Simulation summary

Calculations on the V(Y)× defect in Mg5Y intermetallic (No. 155) (24-atom host supercell, Mg-rich regime) with HSE06 (remark: doubtful: it includes the strain energy of another functional's geometry) yield a formation energy of 0.8 eV.
Calculations on the V(Co)× defect (site 2 of 3) in Co5Ag3 intermetallic (No. 10) (32-atom host supercell, Ag-rich regime) with r²SCAN (remark: doubtful: it includes the strain energy of another functional's geometry) yield a formation energy of 1.7 eV.
Calculations on the O(i)× defect in titanium tin platinum selenide (TiSn2PtSe8) (No. 156) (36-atom supercell, elemental reference states) with HSE06 (remark: doubtful: it includes the strain energy of another functional's geometry) yield a formation energy of -0.1 eV.
With WC, we obtain for the Ga(As)× defect (site 1 of 4) in Ga3In4P3As4 (No. 8) (42-atom supercell, elemental reference states) (remark: doubtful: it includes the strain energy of another functional's geometry) a formation energy of 1.8 eV.
With PBEsol, we obtain for a neutral Pb vacancy in PbOsO3 (I41/amd) (40-atom cell, from the pure elements) a formation energy of 0.8 eV.
With r²SCAN-L, we obtain for the V(Sn)× defect in ordered Si0.5Ge0.25Sn0.25 (No. 24) (32-atom supercell, elemental reference states) (remark: doubtful: it includes the strain energy of another functional's geometry) a formation energy of 3.0 eV.
With PET-OMat-S (machine-learned potential), we obtain for the V(Si)× defect (site 3 of 12) in ordered Sn0.0625Ge0.1875Si0.75 (No. 8) (48-atom supercell, elemental reference states) a formation energy of 3.3 eV.
Calculations on the Zn(Mg)× defect (site 2 of 2) in magnesium mercury zinc telluride (Mg2HgZn3Te6) (No. 156) (36-atom supercell, elemental reference states) with r²SCAN yield a formation energy of 1.0 eV.
With PET-OMAD-S (machine-learned potential), we obtain for a neutral Nb-on-Al antisite (site 2 of 4) in Hf3NbAl8 (R3m) (48-atom cell, from the pure elements) a formation energy of 0.4 eV.
Calculations on a neutral Hg-on-Zn antisite (site 3 of 3) in Hg3Zn3S2Se4 (P3m1) (48-atom cell, from the pure elements) with r²SCAN+D3(BJ)-ATM yield a formation energy of 1.3 eV.
With PET-MAD-S 1.6 (machine-learned potential), we obtain for a neutral F interstitial in CsRbHgF6 (P3m1) (27-atom cell, from the pure elements) (remark: doubtful: the cells may differ in a second way, such as a distortion that only some of them made, so their differences needn't come from the stated change) a formation energy of 0.3 eV.
With optB88-vdW, we obtain for the Ga(Al)× defect in indium gallium aluminum arsenide (InGa2AlAs4) (No. 82) (32-atom supercell, elemental reference states) (remark: doubtful: it includes the strain energy of another functional's geometry) a formation energy of 0.5 eV.
Calculations on a neutral Sc-on-Ga antisite (next to 2 Co, 7 Ga and 2 Sc) in Sc2CoNiGa10 (P4/mmm) (28-atom cell, from the pure elements) with MS1 (remark: doubtful: it includes the strain energy of another functional's geometry) yield a formation energy of 0.2 eV.
Calculations on the V(Ti)× defect (site 1 of 2) in zirconium titanium nitride (ZrTi4N2) (No. 166) (28-atom supercell, elemental reference states) with MS-B86bl (remark: doubtful: it includes the strain energy of another functional's geometry) yield a formation energy of 3.0 eV.
With HSE06, we obtain for the V(Ti)× defect in TiRh7 intermetallic (No. 225) (32-atom host supercell, Ti-rich regime) (remark: doubtful: it includes the strain energy of another functional's geometry) a formation energy of 4.2 eV.
With PBEsol, we obtain for the Mg(Sc)× defect (14-fold site) in MgSc3Au2 intermetallic (No. 123) (54-atom supercell, elemental reference states) a formation energy of 0.2 eV.
Calculations on the Al(Ga)× defect (site 4 of 4) in indium gallium aluminum arsenide (InGa4Al2As7) (No. 160) (42-atom supercell, elemental reference states) with r²SCAN+D3(BJ)-ATM (remark: doubtful: it includes the strain energy of another functional's geometry) yield a formation energy of -0.3 eV.
Calculations on the Ga(La)× defect in La2AuGa7 intermetallic (No. 115) (30-atom supercell, elemental reference states) with HSE06 (remark: doubtful: it includes the strain energy of another functional's geometry) yield a formation energy of 3.7 eV.
With BLYP, we obtain for a neutral Mg vacancy in MgVRuCo (F-43m) (32-atom cell, from the pure elements) (remark: doubtful: it includes the strain energy of another functional's geometry) a formation energy of 1.1 eV.
Calculations on the V(Y)× defect in Y3Pd2In3 intermetallic (No. 157) (24-atom supercell, elemental reference states) with HSE06 (remark: doubtful: it includes the strain energy of another functional's geometry) yield a formation energy of 3.1 eV.
Calculations on the Vac(N)× defect in titanium vanadium nitride (TiV2N) (No. 129) (32-atom supercell, elemental reference states) with HSE06 (remark: doubtful: it includes the strain energy of another functional's geometry) yield a formation energy of 3.9 eV.
Calculations on the Y(Na)× defect (site 2 of 2) in potassium sodium yttrium chloride (KNa2YCl6) (No. 146) (30-atom supercell, elemental reference states) with r²SCAN yield a formation energy of 2.2 eV.
With r²SCAN, we obtain for the He(i)× defect in Mg14InBi intermetallic (No. 187) (48-atom supercell, elemental reference states) a formation energy of 1.8 eV.
Calculations on a neutral Se vacancy (next to 1 Hg and 3 Zn) in HgZn2S2Se (P3m1) (36-atom cell, from the pure elements) with PET-MAD-S 1.6 (machine-learned potential) yield a formation energy of 2.5 eV.